{"formula": "(11-20) C2NbTa surface", "sg": "No. 160", "case": "4.6 Å thick", "xc": "N12", "work function [eV]": 3.6}
{"formula": "(110) FePt4Zn surface", "sg": "No. 123", "case": "3.9 Å thick", "xc": "HSE03", "total magnetic moment per atom [μB/atom]": 0.8}
{"formula": "IrPd3Pt4", "sg": "No. 139", "xc": "DFT-r2SCAN", "volume per atom [Å³ per atom]": 15}
{"formula": "Cd4PbTe5", "sg": "No. 87", "xc": "DFT-r2SCAN", "near-Fermi-level density of states (DOS, window half-width ≈ 0.4 eV) [states/eV per atom]": 0.225}
{"formula": "N9Ta8V", "sg": "No. 160", "case": "dopants far apart", "xc": "DFT (LDA)", "near-Fermi-level density of states (DOS, window half-width ≈ 0.4 eV) [states/eV per atom]": 0.091}
{"formula": "(110) SeTeZn2 surface", "sg": "No. 122", "case": "6.2 Å thick", "xc": "SOGGA", "remark": "doubtful: the result may owe much to the strain of another method's geometry", "computed E_gap [eV]": 1.8, "experimental value": "bulk ZnSe0.5Te0.5 (alloy, F-43m): band gap = 2.3 eV"}
{"formula": "Fe2GaNi", "sg": "No. 216", "case": "neutral Ga_Ni, supercell size: 32 atoms, reference: pure elements", "xc": "rev-vdW-DF2", "remark": "doubtful: it includes the strain energy of another functional's geometry", "E_f [eV]": 0.9}
{"formula": "MgS2TeZn2", "sg": "No. 44", "case": "Li_Mg, substituted fraction x = 1/5", "xc": "r2SCAN+SOC", "computed largest E_g near the Fermi energy [eV]": 1.395, "computed HOMO-LUMO gap [eV]": 0.000}